[HSE06] monoclinic hafnia [No. 14], substitutional Sc impurity at the Hf site, spin-polarized, total moment 2 μB at charge state +1 and 1 μB at charge state 0 (remark: the same atoms are lower as another defect; such energies were too low in their lab check): vertical photoluminescence energy for electron capture at charge +1 = 4.28 eV